r2SCAN+SOC predicts that the tetragonal Sc$_2$Sb (101) surface (#129) (7.3 Å thick film) has a DOS near E$_F$ (about ±0.2 eV) of 0.947 states/eV per atom.
LDA gives a (001) film of Zr3NbBi (about 11 Å thick (on the ordered crystal's own axes)) a DOS near E$_F$ (about ±0.2 eV) of 1.302 states/eV per atom.
MS0 predicts that the tetragonal CaPtAl (100) surface (#129) (6.3 Å thick film) (remark: doubtful) has a DOS near E$_F$ (about ±0.2 eV) of 0.430 states/eV per atom.
PBEsol predicts that the monoclinic RuNiGeSi (001) surface (#4) (9.3 Å thick film) has a DOS near E$_F$ (about ±0.2 eV) of 0.461 states/eV per atom.
PBEsol gives the Heusler ScNi$_2$Ga (110) surface (4.2 Å thick film) a DOS near E$_F$ (about ±0.2 eV) of 0.649 states/eV per atom.
r2SCAN gives the (10-10) surface of HfNiAuAl (P-3m1) (7.3 Å film) a DOS near E$_F$ (about ±0.2 eV) of 0.626 states/eV per atom.
PBEsol gives rhombohedral Ba$_2$RhNi$_2$ (#166) a DOS near E$_F$ (about ±0.2 eV) of 0.807 states/eV per atom.
r2SCAN+SOC gives the orthorhombic Nb$_3$Mo$_2$Ru (010) surface (#65) (6.7 Å thick film) a DOS near E$_F$ (about ±0.2 eV) of 0.948 states/eV per atom.
PBEsol predicts that NdRu2Ge2 (neodymium ruthenium germanide) (I4/mmm) has a DOS near E$_F$ (about ±0.2 eV) of 0.522 states/eV per atom.
r2SCAN+rVV10 gives the tetragonal HfNiSi$_2$ (100) surface (#129) (7.3 Å thick film) a DOS near E$_F$ (about ±0.2 eV) of 0.519 states/eV per atom.
r2SCAN predicts that MgLaNi2Si2 (P-3m1) has a DOS near E$_F$ (about ±0.2 eV) of 0.603 states/eV per atom.
HSE06 gives GdTe2 (P4/nmm) (remark: doubtful) a DOS near E$_F$ (about ±0.2 eV) of 0.149 states/eV per atom.
r2SCAN+SOC predicts that the tetragonal TaPd (110) surface (#129) (11.6 Å thick film) has a DOS near E$_F$ (about ±0.2 eV) of 0.706 states/eV per atom.
PBEsol gives the hexagonal VMoN$_2$ (11$\bar{2}$0) surface (#187) (7.0 Å thick film) a DOS near E$_F$ (about ±0.2 eV) of 0.550 states/eV per atom.
r2SCAN predicts that rhombohedral Pt$_2$CuIn$_4$ (#166) has a DOS near E$_F$ (about ±0.2 eV) of 0.422 states/eV per atom.
HSE12s gives the orthorhombic PtPd$_5$GeSi$_2$ (010) surface (#38) (22.3 Å thick film) a DOS near E$_F$ (about ±0.2 eV) of 0.163 states/eV per atom.
r2SCAN predicts that tetragonal BaZn$_2$AlSn (#107) has a DOS near E$_F$ (about ±0.2 eV) of 0.330 states/eV per atom.
PBEsol predicts that tetragonal GdCo$_2$B$_2$ (#139) has a DOS near E$_F$ (about ±0.2 eV) of 0.357 states/eV per atom, a spin polarisation near the Fermi level of 2.05 % and a maximum site-projected spin moment of 6.982 μ_B.
MS-B86bl predicts that the (10-11) surface of Co4Cu (R-3m) (8.5 Å film) has a DOS near E$_F$ (about ±0.2 eV) of 0.677 states/eV per atom, a spin polarisation near the Fermi level of -55.79 % and a maximum site-projected spin moment of 1.977 μ_B.
r2SCAN predicts that the orthorhombic LaPdZn$_2$Si (100) surface (#44) (8.5 Å thick film) has a DOS near E$_F$ (about ±0.2 eV) of 0.443 states/eV per atom.
LDA predicts that the tetragonal Fe$_4$Al$_3$ (001) surface (#139) (9.8 Å thick film) has a DOS near E$_F$ (about ±0.2 eV) of 0.565 states/eV per atom and a maximum site-projected spin moment of 2.358 μ_B.
HSEsol gives the hexagonal Ti$_3$AsSe$_3$ (10$\bar{1}$0) surface (#176) (8.5 Å thick film) a DOS near E$_F$ (about ±0.2 eV) of 0.208 states/eV per atom.
HSE06 predicts that the hexagonal MgPt$_2$Ga (10$\bar{1}$0) surface (#194) (11.0 Å thick film) has a DOS near E$_F$ (about ±0.2 eV) of 0.315 states/eV per atom.
HSE06 predicts that the tetragonal HfMoSi$_4$ (110) surface (#123) (9.1 Å thick film) has a DOS near E$_F$ (about ±0.2 eV) of 0.336 states/eV per atom.